DFT results

compound, space group, case, theory, remark, result
Ca3Cu3Zn8, "C2/m, #12", "neutral Cu vacancy defect (4-fold site), 28 atoms per supercell, pure elements as reference", r2SCAN, -, formation energy E_f 0.58 eV
YLuO3(0001) slab, "R-3, #148", 9.9-Å-thick slab, r2SCAN+SOC, -, theoretical bandgap 2.55 eV
In6GaAlN8, "Cm, #8", "neutral In vacancy defect (site 6 of 6), calculated in a cell of 32 atoms", r2SCAN, -, theoretical highest occupied to lowest unoccupied eigenvalue gap 0.128 eV
Ag4TeO5(001) slab, "I4/m, #87", 7.8-Å-thick slab, r2SCAN, -, electron affinity χ 5.26 eV
MoSi5C6, "P3m1, #156", "Si-site Sb (site 4 of 5), 1-in-20 replacement", r2SCAN+SOC, -, density of states N(E) averaged over approximately E_F ± 0.4 eV 0.206 states/eV per atom
GaI2, "Cm, #8", "I-site Br (site 3 of 3), 1-in-16 replacement", r2SCAN+rVV10, -, substitution energy -0.44 eV
SrCa3Ge2(010) slab, "Pmc2_1, #26", 9.0-Å-thick slab, r2SCAN+D3(BJ)-ATM, -, theoretical smallest direct gap 0.300 eV
Cd3SSe2, P31m, "As substituting for Se (site 2 of 2), 1 in 12", r2SCAN, doubtful, cell spin magnetic moment 0.238 μ_B; maximum local spin moment 0.051 μ_B
SrRhO6I(11-20) slab, "P312, #149", 10.4-Å-thick slab, r2SCAN, -, ionisation energy 5.79 eV
FeRh4Si2(0001) slab, "R-3m, #166", 13.3-Å-thick slab, PBEsol, -, surface formation energy 1.98 J/m²
In5P2As3, I-4m2, -, r2SCAN, -, enthalpy of formation -0.38 eV per atom
MnS6F2, "C2/m, #12", "freestanding sheet, thickness of 2 layers", HSE12s, not the ground state, theoretical bandgap 2.72 eV
Zr2PtNi2, "P4/mbm, #127", "Pt-site Pd, 1-in-6 replacement", r2SCAN, -, cell length a 6.937 Å; unit cell dimension c 3.273 Å; average bond length at the dopant site (14 nearest neighbors) 2.994 Å; relative change in mean atomic volume 0.167 %
CuSbTe, "P2_13, #198", -, v2-sregTM, -, density of states N(E) averaged over approximately E_F ± 0.4 eV 0.518 states/eV per atom
PbSnTe2(11-20) slab, "R3m, #160", 6.6-Å-thick slab, PBEsol, -, electron affinity χ 4.09 eV
Ni2AuIn(100) slab, "I-4m2, #119", 5.7-Å-thick slab, PBEsol, -, work function 4.65 eV
NbRh5In4, P4/mmm, "(101) surface, 11.9 Å film", HSE06, -, work function 3.82 eV
YAgSn, -, "slab model of the (10-10) surface, ≈8-Å-thick layer", PBEsol, -, density of states N(E) averaged over approximately E_F ± 0.2 eV 0.624 states/eV per atom
Ba3SiI2, Fddd, "(010) surface, 10.4 Å film", PBEsol, -, electron affinity χ 2.39 eV
Co2Pd3, R-3m, -, r2SCAN, -, atomic volume 13.5 Å³ per atom
HfTiGe, P4/nmm, "neutral Ti-on-Ge antisite, 24-atom cell", r2SCAN, -, density of states N(E) averaged over approximately E_F ± 0.4 eV 0.782 states/eV per atom
LaCoIr, "Imma, #74", "Co-site Pt, 25% Pt doping", optB88-vdW, -, density of states N(E) averaged over approximately E_F ± 0.4 eV 0.955 states/eV per atom
YNb2Ru3(110) slab, "P4/mmm, #123", 4.4-Å-thick slab, r2SCAN+SOC, doubtful: it includes the strain energy of another functional's geometry, surface formation energy 1.86 J/m²
Hf3TaRh2, P4/mmm, "(110) surface, 6.9 Å film", HSE06, doubtful: it includes the strain energy of another functional's geometry, surface formation energy 1.98 J/m²